DFT results

Q: What does r²SCAN give for RhCo7 (space group Fm-3m)?
A: The magnetization M is 1.75 μB per atom.

Task: estimate the LDA result for GaMnRuZn (space group F-43m, No. 216) (parallel spins).
Answer: magnetization M 0.77 μB per atom